## amorphous In-Ga-Zn-O (In:Ga:Zn = 3:2:1), In atom (neighbours O at 2.13, 2.13, 2.14, 2.16, 2.17 and 2.35 Å; nearest metal Ga at 2.98 Å; 2.5 Å from the defect) at interstitial H (charge +1; as a hydroxyl; nearest metals In at 2.5 Å, In at 2.5 Å, In at 2.6 Å, In at 3.1 Å and Ga at 3.3 Å)
LAK on r²SCAN geometries results
remark: such values missed their lab check, which had only other elements; a learned potential made the glass
¹¹⁵In quadrupolar coupling constant C_Q: 180 MHz
η_Q: 0.24

## amorphous In-Ga-Zn-O (In:Ga:Zn = 3:1:1), In atom (bonded to 5 O; 3.62 Å from the defect) at an O vacancy holding one H (charge +1; as H on metal; the missing O was bonded to 3 In; nearest metals In at 2.0 Å, In at 2.1 Å, In at 2.3 Å, Zn at 2.8 Å and Ga at 3.3 Å)
DFT (r2SCAN) results
remark: such values missed their lab check, which had only other elements; a learned potential made the glass; includes a lasting rearrangement of the glass
¹¹⁵In quadrupolar coupling constant C_Q: -195 MHz
η_Q: 0.73